Calculated properties

AgF$_{8}$Ra$_{2}$ (Immm, No. 71); r2SCAN; heat of formation: -2.69 eV per atom